First-principles data

[HSE06-D3(BJ)//r2SCAN+rVV10 with a CCSD(T) cluster correction] otherwise H-terminated Si(110), reaction PH3(g) → PH2* + H* (dissociative adsorption) at two bonded surface atoms (bare Si and bare Si), 1.25 nm² cell (remark: not checked against measurements): energy of adsorption before reaction, with negative values for bound states = -1.06 eV, reaction energy relative to the separated reactants = -2.46 eV